Computed values

* SF4 on trimethylsilylated α-cristobalite SiO2(101) (2.4 OSiMe3 and 2.4 OH per nm²), coverage 0.61 per nm², reacted: split into CH3SF3 (with CH3 from the surface, unbound) and F (on Si), 1 S-F bond opened: RPBE-D3//r2SCAN+rVV10 (remark: not checked against measurements; one of several forms of this termination; other products may be lower) adsorption energy with surface reaction, referenced to the gas-phase molecule (exothermic negative) -2.36 eV
* α-Al2O3 [R-3c], interstitial Na, charge +1, no free-carrier scattering, 1e20 defects/cm³: HSE06 (partly with r2SCAN force constants) + T-matrix and Boltzmann transport (remark: the same calculation in r2SCAN missed its lab check on dopants that give free carriers; the defect's scattering is probably a little low) avg. phonon-defect relaxation rate 1/τ_def (f = 2 THz) 0.32 ns⁻¹, avg. phonon-defect relaxation rate 1/τ_def (f = 3 THz) 1.6 ns⁻¹, avg. phonon-defect relaxation rate 1/τ_def (f = 4 THz) 5.6 ns⁻¹, avg. phonon-defect relaxation rate 1/τ_def (f = 6 THz) 58 ns⁻¹, avg. phonon-defect relaxation rate 1/τ_def (f = 8 THz) 140 ns⁻¹, avg. phonon-defect relaxation rate 1/τ_def (f = 12 THz) 160 ns⁻¹
* pristine Cu(111), C atom (bonded to 2 H, C and S) of intact adsorbed BuSH, areal coverage of 1.14 per square nanometer: PBEsol ΔSCF on r2SCAN+rVV10 geometries (remark: its lab check passed, but had no case like this) C 1s binding energy (referenced to the Fermi level, calibrated to one measured line) 285.28 eV
* Si(111), with one H on each top Si atom, then modified (H replaced by Cl: 0.9 per nm²), recoil ejection of SiCl from the surface, kick along the outward normal to the group SiCl as a whole, which has 3 Si-Si bonds to the surface and whose Si lies 2.09 Å below the highest atom, 1.15 nm² cell at 0 K, one trajectory after a recoil of 9.622 eV: r2SCAN molecular dynamics maximum slab-atom displacement d_max as the SiCl clears the surface 0.29 Å
* bond scission of adsorbed CH3CH2CH3 that gives CH3CH2CH2* and H* on iridium (111): harmonic transition-state theory on RPBE//rev-vdW-DF2 common logarithm of the rate constant of the back reaction in s⁻¹ per site, at 300 °C and unit coverages 7.7, log10 of the reaction probability per gas-surface collision at 300 °C -12.4
* conversion of HF and SiF2(OSiH3)2 to SiF3(OSiH3) and SiH3(OH) in an aqueous medium, non-ionized species at 1 mol·L⁻¹ in pure water, solvent not modeled explicitly: ωB97M-V/C-PCM//B3LYP-D4 (remark: checked against only a few measurements) change in Gibbs energy on reaction at 25 °C -10.6 kJ mol⁻¹
* the reaction HCOOH* + F* → HCOO* + HF* on Ru(0001): r2SCAN+rVV10//rev-vdW-DF2 (remark: the same calculation in rev-vdW-DF2 missed its lab check; a lower minimum lies just before the saddle; the top lies below the separated reactants or products) ΔE‡ from the separately adsorbed reactants -0.14 eV
* gaseous TaF4(NH2), name: amidotetrafluorotantalum: binary-encounter-Bethe (BEB) theory on Hartree-Fock orbitals with an ωB97M-V threshold (remark: not checked against measurements; Hartree-Fock's electronic state may differ from DFT's) peak electron-impact TICS 9.14 Å², electron energy at the ionization cross section maximum 113 eV
* substitutional Cl on one Al site 2.9 Å below the Al-terminated NiAl(100) surface: rev-vdW-DF2 (remark: this method missed its lab check on pure metals; run without spin, though it may be magnetic) segregation energy relative to the equivalent site 5.7 Å below the surface (negative if this site is favored) -0.48 eV
* monoclinic (P21/c) HfO2 with Y on 12.5% and Si on 6.25% of cation sites and compensating vacancies on 3.12% of O sites, fully relaxed, single Hf26Y4Si2O62 SQS: r2SCAN+rVV10 mean Z* of Y 3.89 e, mean Z* of Hf 5.04 e, mean Z* of Si 3.91 e, mean Z* of O -2.49 e
* 3-layer stack of InSe in AbbA CaaC AbbA stacking, stacking read from the bottom up, capitals denote anions, electrostatically doped in a symmetric double-gate geometry, carrier temperature 300 K, ions clamped: r2SCAN+rVV10 (remark: not checked against measurements) carrier fraction in layer 1 (counted from the bottom) at 3×10¹³ cm⁻² hole doping 0.28, carrier fraction in layer 2 (counted from the bottom) at 3×10¹³ cm⁻² hole doping 0.43, carrier fraction in layer 3 (counted from the bottom) at 3×10¹³ cm⁻² hole doping 0.28, carrier fraction in layer 1 (counted from the bottom) at 1×10¹³ cm⁻² hole doping 0.26, carrier fraction in layer 2 (counted from the bottom) at 1×10¹³ cm⁻² hole doping 0.47, carrier fraction in layer 3 (counted from the bottom) at 1×10¹³ cm⁻² hole doping 0.26
* GaN capped with Si3N4 on its polar surfaces, Si atom (bonded to 2 N at 1.75 to 1.82 Å and 2 Si at 2.30 to 2.47 Å; 0.8 Å from the defect's centre; 3.9 Å into the amorphous Si3N4 from the interface at the Ga face (0001) of GaN) at an N vacancy (charge -1; 3.7 Å into the amorphous Si3N4 from the interface at the Ga face (0001) of GaN) in a stack: r2SCAN ΔSCF on HSE06 geometries (remark: atoms' shifts narrowly missed their lab check; one small model of the interface; includes a wider rearrangement of the stack; atoms move off their sites; the frozen core made Si's shifts 12% too large in test molecules) ΔBE(Si 2p) vs. the interior mean of defect-free amorphous Si3N4 -2.28 eV
* electron-impact fragmentation of Ru(C2H4)(CO)2 gas into the anion Ru(C2H4)(CO)⁻ and the cation CO⁺: PBE0-D3(BJ)//ωB97X-D3(BJ) (remark: not checked against measurements) reaction threshold energy from thermochemistry at 0 K 14.88 eV
* reduced-density amorphous InGaZnO4 (ρ = 5.53 g cm⁻³), Zn atom (bonded to 4 O; to 3 O without the defect; 3.53 Å from the defect) at an O vacancy holding one H (charge +1; as H on metal; the missing O was bonded to 2 In, 1 Ga and 1 Zn; nearest metals Ga at 1.8 Å, In at 2.2 Å, In at 2.6 Å, Zn at 3.6 Å and Zn at 3.7 Å): DFT-r2SCAN (remark: not checked against measurements; a learned potential made the glass; includes a lasting rearrangement of the glass; without the cell's charged background, about 0.2 eV higher per unit of positive charge; with the core hole its sign may differ) Zn 1s binding energy shift without final-state effects, relative to the Zn average in the defect-free film 0.22 eV, initial-state contribution to the Zn 1s binding energy shift, referenced to the same atom with no defect present -0.83 eV
* clean (100) surface of TiN, reaction CF3C2H4SH → C3H4F3S* + H* (by S-H scission, on the surface's metal atoms), in-plane cell area 1.16 nm², pressure of the gas 10 Pa: transition-state theory on rev-vdW-DF2//r2SCAN+rVV10 (remark: this method missed its lab check on sticking probabilities; a structure isn't fully relaxed; assumes that the H is carried off) base-10 logarithm of the per-site net rate in s⁻¹ at 150 °C, assuming no competing reactions 2.8, base-10 logarithm of the per-site net rate in s⁻¹ at 250 °C, assuming no competing reactions 2.1, base-10 logarithm of the per-site net rate in s⁻¹ at 350 °C, assuming no competing reactions 1.7, base-10 logarithm of the per-site net rate in s⁻¹ at 450 °C, assuming no competing reactions 1.5
* reaction Rh(EtCp)* → Rh(cyclo[C(CHCH3)CHCHCHCH])* + H* on Rh(111) precovered with 4.0 N per nm², in-plane cell area 1.01 nm²: harmonic transition-state theory on r2SCAN+rVV10//rev-vdW-DF2 (remark: the same calculation in rev-vdW-DF2 missed its lab check on clean surfaces' barriers; the slab's lower magnetic state isn't used) log10(k1/s⁻¹), forward step, T = 200 °C 3.6, log10(k1/s⁻¹), forward step, T = 300 °C 5.1, log10(k1/s⁻¹), forward step, T = 400 °C 6.2, common logarithm of the rate constant of the back reaction in s⁻¹ per site, at 300 °C and unit coverages 7.4